Calculations on CrTiSb in Pnma, orthorhombic with mBEEF (remark: doubtful) yield a net magnetic moment μ of 0.00 μB per atom.